Simulation summary

Ag3Cu2Mg3 (C222) by DFT-PBE (remark: doubtful: it includes the strain energy of another functional's geometry) -> mixing enthalpy with respect to C222 Mg3Cu5 and C222 Mg3Ag5 23.79 meV/atom